DFT results

At the GGA-PBEsol level, Fe6PtNi in P4/mmm (+2% biaxial strain in the (001) plane) shows a density of states N(E) averaged over approximately E$_F$ ± 0.2 eV of 0.990 states/eV per atom, a DOS spin polarization near E$_F$ of -62.11 % and a largest local spin magnetic moment μ$_{spin}$ of 2.704 μB.
According to PBE+D3(BJ), NbSTe in #164 has a density of states N(E) averaged over approximately E$_F$ ± 0.2 eV of 0.610 states/eV per atom.